{"compound": "As in place of one Cu atom in the top plane of the Cu(110) surface", "method": "RPBE on rescaled rev-vdW-DF2 geometries", "remark": "the same calculation in rev-vdW-DF2 missed its lab check on pure metals", "substitutional impurity formation energy (μ_As set by gaseous AsH3 minus 3/2 H2, μ_Cu by bulk solid Cu) [eV]": -1.28, "segregation energy relative to the equivalent site 3.7 Å below the surface (negative if this site is favored) [eV]": -1.21}